Simulation summary

With ωB97M-V with measured sublimation enthalpies, we obtain for the reaction Ru(dmbd)(CO)3(g) + 2 HCHO(g) → Ru(s) + 3 C2H2(g) + 5 CO(g) + 4 H2(g) (dmbd: 2,3-dimethylbutadiene) (remark: this method missed its lab check) a reaction enthalpy at 298 K of 8.35 eV.

With PBEsol on HSE06 geometries, we obtain for a Cr_{Zr} center in m-O2Zr (charge -1, spin 3/2, about C1 symmetry, nucleus: O with 1 Cr at 2.05 Å and 2 Zr at 2.06 to 2.14 Å, 2.05 Å from the atom with the most spin) an isotropic ¹⁷O hyperfine coupling a of 3.39 MHz, an axial ¹⁷O hyperfine coupling b (A∥ = a + 2b) of 1.39 MHz, a quadrupole coupling eQVzz/h of ¹⁷O of -2.67 MHz and a net spin on the atom (in its Voronoi cell) of 0.016 electrons.

With rev-vdW-DF2, we obtain for Rh(100) with adsorbed CHCCHC a shortest bond from adsorbate C to surface Rh of 2.03 Å, a longest C-C bond length within the adsorbate of 1.45 Å and a C-H bond length within the adsorbate of 1.10 Å.

Calculations on a Na_{C} center in cubic diamond (C) (charge -1, spin 1, about C2v symmetry, nucleus: C with 4 C at 1.54 to 1.56 Å, 2.56 Å from the atom with the most spin, mean of 2 alike) with DD-PBE0 on HSE06 geometries yield an isotropic ¹³C hyperfine coupling a of 6.12 MHz, an axial ¹³C hyperfine coupling b (A∥ = a + 2b) of -0.63 MHz and a net spin on the atom (in its Voronoi cell) of 0.015 electrons.